Calculated properties

Calculations on the band of the bend of OH bonded to Si (mixed with the Si-O stretch of OH bonded to Si; the 2nd highest in wavenumber of 3 such; one mode per cell) at the reacting site after the step O-H* + SiMe2(NMe2)2 → O-SiMe(NMe2)2* + CH4 on a-SiO2 terminated by OH at an areal density of 4.1 nm⁻² (lateral cell size 1.5 nm²) with r2SCAN+rVV10 (remark: not checked against measurements; one small patch, and a learned potential made the glass; the product may have lower forms) yield an infrared intensity I⊥ (per cell, field perpendicular to the surface plane) of 4.0 km/mol. With DFT-r2SCAN, we obtain for an O atom (bonded to 3 Ga; 3.64 Å from the defect) at interstitial H (charge -1; as a hydroxyl; nearest metals Zn at 2.4 Å, Zn at 2.5 Å, Ga at 2.6 Å, Zn at 2.7 Å and Ga at 3.2 Å) in non-crystalline Ga-Zn oxide of metal composition Ga:Zn = 1:2 (remark: not checked against measurements; a learned potential made the glass; the structure isn't a minimum in HSE06; metals trap two of the electrons, and in HSE06 such forms are almost never as stable as charge +1; includes a lasting rearrangement of the glass; without the cell's charged background, about 0.2 eV higher per unit of positive charge; with the core hole its sign may differ) an initial-state O 1s core-level binding energy shift relative to the O average in the defect-free film of 0.71 eV and a change in the atom's initial-state O 1s binding energy on introducing the defect of -0.20 eV. With DFT-HSE06, we obtain for Hf on Al's site next to La on Al's site in alpha-Al2O3 (R-3c) (charge +2, spin 1/2, about C1 symmetry, nucleus: O with 4 Al at 1.85 to 1.97 Å, 2.58 Å from the atom with the most spin) an isotropic hyperfine parameter a for ¹⁷O of -3.46 MHz, an A_dip(¹⁷O) (A∥ = A_iso + 2A_dip) of -4.78 MHz, an oxygen-17 quadrupole coupling constant (QCC) of 2.14 MHz, an electric field gradient asymmetry parameter of 0.54, a local spin population from Voronoi analysis of 0.025 electrons and an atomic s spin population ρs (PAW sphere) of 0.001 electrons. Calculations on S diffusion along the Σ3(111)[1-10] symmetric tilt GB in fcc Ir with DFT-PBEsol (remark: the same calculation in r2SCAN missed its lab check; the defect probably lies lower away from the boundary) yield an energy of the segregated solute minus that at its most stable site in bulk Ir of -0.21 eV. With DFT-HSE06, we obtain for anion-doped polar o-HfO2 with 3.12% of the anion sites occupied by C and 3.12% of the O sites vacant as charge compensation (σ = 0, Hf32C2O60 supercell) (remark: not checked against measurements) a calculated band gap (counting any defect levels) of 1.79 eV. With HSE06 ΔSCF on r2SCAN+rVV10 geometries, we obtain for a Cl atom (bonded to Hf, and to Hf of the surface; accepting an H bond from N; one of 2 alike) of intact adsorbed HfCl4 on aminated monoclinic HfO2(001), with 3.8 bridging NH2 and 3.8 bridging OH per nm² (coverage 0.95 per nm²) (remark: not checked against measurements; the surface is metastable, as it has a lower form) a Cl 2p3/2 XPS chemical shift referenced to the Cl atom bonded to Hf in the free HfCl4 molecule of -3.03 eV. Calculations on the reaction Ti(CH3CH(CH3)O)3* → TiO(CH3CH(CH3)O)2* + CH3CHCH3* on N/Ti-terminated TiN(100) with rev-vdW-DF2 yield a breaking C-O bond distance at the TS of 2.08 Å, a TS imaginary mode frequency with a frozen slab (absolute value) of 377 cm-1, a Bader charge on the adsorbate in the transition state (net) of -0.45 e and a ZPE correction to the forward barrier of -0.13 eV. Calculations on an O atom (bonded to 2 Ga and 1 Zn; 3.80 Å from the defect) at interstitial H (charge -1; as a hydroxyl; nearest metals Zn at 2.4 Å, Ga at 2.5 Å, In at 2.6 Å, Zn at 2.7 Å and Zn at 2.7 Å) in amorphous In-Ga-Zn oxide (In:Ga:Zn = 1:4:1) with DFT-r2SCAN (remark: such values missed their lab check; a learned potential made the glass; it may ionize in a larger cell; metals trap two of the electrons, and in HSE06 such forms are almost never as stable as charge +1) yield a C_Q (e²qQ/h) of ¹⁷O of 4.49 MHz and a quadrupolar asymmetry parameter ηQ of 0.63. Calculations on an O atom (bonded to 3 In; 1.74 Å from the defect) at interstitial H (charge -1; as a hydroxyl; nearest metals In at 2.3 Å, Zn at 2.4 Å, In at 2.5 Å, In at 2.7 Å and In at 2.9 Å) in amorphous In-Ga-Zn-O (In:Ga:Zn = 10:1:1) with DFT-r2SCAN (remark: such values missed their lab check; a learned potential made the glass; it may ionize in a larger cell; metals trap two of the electrons, and in HSE06 such forms are almost never as stable as charge +1; includes a lasting rearrangement of the glass) yield a C_Q (e²qQ/h) of ¹⁷O of 4.63 MHz and a quadrupolar asymmetry parameter ηQ of 0.16. With PBE0-D3(BJ)//ωB97X-D3(BJ), we obtain for gaseous Cr(CO)4(SMe2) (name: tetracarbonyl(dimethyl sulfide)chromium) (remark: not checked against measurements; the double hybrid and the other functionals disagree) an ionisation energy (vertical) of 7.27 eV. Calculations on interstitial H near the interface of SiO2 on the polar faces of Al0.25Ga0.75N (1.5 Å into the amorphous SiO2 from interface 1, the metal face, (0001), of Al0.25Ga0.75N against SiO2, bonded to 1 N at charge +1, bonded to 1 Al at charge -1) with DFT-HSE06 (remark: one site in one model; the H stays a proton, with its electrons on the stack's own atoms; its depth differs with its charge; this method missed its lab check) yield a U_eff (q = 0) of -1.93 eV. With r2SCAN+rVV10, we obtain for a lone W adatom on the Bi-alloyed Cu(111) surface, with Bi in 25% of top-layer sites (remark: this method missed its lab check on metal adatoms; functionals disagree on its spin; the added element's arrangement is assumed; one such structure, met by chance) an adsorption energy of the atom from vacuum, after it has incorporated into or reconstructed the surface of -5.332 eV. With ωB97X-D3(BJ), we obtain for the transition state of the gas-phase abstraction Sc(N(CH3)2)3 + H → Sc(CH3NCH2)(N(CH3)2)2 + H2 (S = 1/2 pathway) an imag. freq. (abs. value) of 592 cm-1, a length of the additional Sc-H bond between the two reactants of 2.00 Å, a Sc-H MBO (additional reactant–reactant bond) of 0.53, a sum of Hirshfeld charges on the atoms of the first reactant of 0.14 e and an integrated spin density on the atoms of reactant 1 of 0.86. With transition-state theory with Eckart tunneling on PBE0-D3(BJ)//ωB97X-D3(BJ), we obtain for the gas-phase reaction of V(N(CH3)2)4 with CH3OH to form V(N(CH3)2)3(CH3O) and HN(CH3)2 (remark: the same calculation in ωB97M-V missed its lab check on rates) a log10(k∞/cm³ molecule⁻¹ s⁻¹) at 100 °C of -17.3, a log10(k∞/cm³ molecule⁻¹ s⁻¹) at 200 °C of -16.8, a log10(k∞/cm³ molecule⁻¹ s⁻¹) at 300 °C of -16.4 and a log10(k∞/cm³ molecule⁻¹ s⁻¹) at 400 °C of -16.2. With DD-PBE0 on HSE06 geometries, we obtain for the tantalum-oxygen pair (Ta_Hf–O_i) in HfZrO4 (No. 7) (polar orthorhombic phase, Hf and Zr in alternate (001) planes, charge -2, spin 1/2, about C1 symmetry, nucleus: Zr with 7 O at 2.03 to 2.30 Å, 3.42 Å from the atom with the most spin) a local spin population from Voronoi analysis of 0.009 electrons. Calculations on OH adlayer/Al-terminated D0₂₃-ZrAl3(110) (simulation cell of 1.47 nm² in the surface plane) with rev-vdW-DF2 (remark: not checked against measurements; the surface itself rearranges) yield a mean energy of formation per adsorbate from H2O(g) and H2(g) at 10.2 per nm² of -1.50 eV, a mean energy of formation per adsorbate from H2O(g) and H2(g) at 12.2 per nm² of -1.48 eV, a mean energy of formation per adsorbate from H2O(g) and H2(g) at 14.3 per nm² of -1.47 eV and a mean energy of formation per adsorbate from H2O(g) and H2(g) at 16.3 per nm² of -1.45 eV.